Within DFT (PBEsol), the (100) surface plane of Rb2HgGeSe4 in No. 82 (7.7 Å film) is found to have an electron affinity (EA) of 3.8 eV.

Within r2SCAN meta-GGA, a two-dimensional crystal of HgPH3 in No. 11 (2 layers) is found to have an absorptance of the freestanding film at 589 nm of 0.000 % and an absorptance of the freestanding film at 193 nm of 8.756 %.

Tl(In) in Y5InGa2 in No. 69 (1 in 4) was studied in HSEsol, where its electronic density of states near the Fermi level (within about 0.4 eV) equals 0.631 states/eV per atom.

Within DFT (PBEsol), BaSc2As2 in I4/mmm is found to have a unit cell dimension a of 4.391 Å, a unit-cell parameter c of 13.36 Å, a D_calc of 4.860 g cm⁻³, an average nearest-neighbor distance of 2.876 Å and a shortest interatomic distance of 2.702 Å.

ordered Zr0.5Ti1.5N in No. 38 was studied in DFT (PBEsol), where its ΔHf equals -1.4 eV/atom.

Within r2SCAN meta-GGA, the (110) surface plane of Mg3VRh4 in No. 123 (6.5 Å film) (remark: doubtful) is found to have a magnetization M of 0.1 μ_B/atom.

The (11-20) surface plane of cubic tin monotelluride (8.9 Å film) was studied in vdW-DF2 (remark: doubtful: it includes the strain energy of another functional's geometry), where its E_surf equals 0.2 J/m2.

BaPdIn in No. 198 was studied in PET-OMat-S (machine-learned potential), where its GH equals 9.26 GPa, its E_VRH equals 25.52 GPa, its C11 equals 47.20 GPa, its C12 equals 28.86 GPa, its C44 equals 9.32 GPa and its Poisson's ratio (Hill) equals 0.378.

Within r²SCAN+SOC, Te(Hg) (q = 0) (site 2 of 4) in ordered Cd0.375Hg0.5Zn0.125Te in No. 6 (32-atom cell, from the pure elements) (remark: doubtful: it includes the strain energy of another functional's geometry) is found to have a formation energy of 1.7 eV.

Within HSE06 hybrid DFT, Cu2GeTe3 (copper germanium telluride) in No. 44 is found to have a calculated band-gap energy of 0.0 eV.

Within r2SCAN meta-GGA, the (100) surface plane of LaRhPdIn2 in No. 129 (6.8 Å film) is found to have an E_surf of 1.1 J/m2.

Within HISS, Y(Ir) (q = 0) (next to 3 Y and 6 Zn) in YIrZn in No. 157 (27-atom cell) is found to have an electronic density of states near the Fermi level (within about 0.4 eV) of 0.474 states/eV per atom.

Within PET-OMat-S (machine-learned potential), SrIr2Si2 in No. 139 (remark: without LO-TO splitting) is found to have a top zone-centre optical mode of 387 cm⁻¹.

The (100) surface plane of Hf2Co2Au in No. 127 (3.5 Å film) was studied in HLE17, where its electronic density of states near the Fermi level (within about 0.2 eV) equals 0.668 states/eV per atom and its maximum site-projected spin moment equals 1.408 Bohr magnetons.

TlSeO2F in No. 11 was studied in r2SCAN meta-GGA, where its calculated band-gap energy equals 3.1 eV.

Within r²SCAN+SOC, Ti(Ta) (next to 5 Si, 2 Ta and 8 V) in ordered Ta1.5Nb0.5V3Si3 in No. 38 (1 in 6) is found to have an electronic density of states near the Fermi level (within about 0.4 eV) of 0.609 states/eV per atom.